With DFT (PBEsol), we obtain for Cl randomly substituted for Si in NiSi (space group Pnma) (defect-to-lattice-site ratio 6.2:100, corresponding to 12% of the silicon positions) a typical nearest-neighbor distance d(Cl–Cl) of 3.13 Å, a typical nearest-neighbor distance from Cl to Si of 2.91 Å, a typical nearest-neighbor distance from Cl to Ni of 2.24 Å, a typical nearest-neighbor distance d(Si–Si) of 2.64 Å, a typical nearest-neighbor distance from Si to Ni of 2.27 Å and a typical nearest-neighbor distance d(Ni–Ni) of 2.60 Å.